Formula & Space group & Method & Formation energy [eV/atom] & measured \\
\hline
CsFeSnS3 & Fmm2, #42 & r2SCAN+rVV10 & -0.86 & - \\
Mn2InSbTe & I4mm, #107 & r²SCAN & -0.27 & - \\
RbNa2BO3 & Pmmn, #59 & r2SCAN+rVV10 & -2.11 & - \\
α-trilithium borate & - & r2SCAN+rVV10 & -2.44 & - \\
Li2Ni5H7 & C2/m & r²SCAN & -0.16 & - \\
NaFe5O8 & P4_332, #212 & r2SCAN+U & -1.73 & - \\
FeSbO3 & R-3, #148 & r2SCAN+rVV10 & -1.52 & - \\
BaMoO2 & P4/mmm, #123 & r2SCAN+U & -2.21 & - \\
Mg2NiAl & C2/m, #12 & r²SCAN & -0.20 & - \\
Ca5MnO6 & C2/m, #12 & r2SCAN+U & -3.06 & - \\
MnTa2O5F2 & I-4m2, #119 & r2SCAN+U & -3.08 & - \\
MgNi2Be & P4/mmm, #123 & r²SCAN & -0.23 & - \\
CsTl2F3 & I4/mmm & r2SCAN+rVV10 & -2.18 & - \\
CmTiTa3C5 & R3m, #160 & r²SCAN & -0.68 & - \\
BaMg2N2 & P-3m1, #164 & r2SCANh & -0.74 & - \\
Pd2VGa & I4/mmm, #139 & PBE & -0.38 & - \\
Ta2NiSi2 & Immm, #71 & r²SCAN & -0.70 & - \\
MnNi3 & R-3m & r²SCAN & -0.18 & - \\
CaTh2NbSn5 & Cmcm, #63 & r²SCAN & -0.50 & - \\
V3BeN & Cmcm, #63 & r²SCAN & -0.75 & - \\
barium yttrium oxide & Pnma, #62 & r²SCAN & -3.58 & - \\
Tl3Cr(O2)4 & I-42m, #121 & r2SCAN+U & -0.75 & - \\
Be2NbN3 & C2/c, #15 & r²SCAN & -1.13 & - \\
rock-salt rubidium fluoride & - & r2SCAN+rVV10 & -2.92 & formation enthalpy = -553.4 kJ/mol, or -2.868 eV/atom (298 K) \\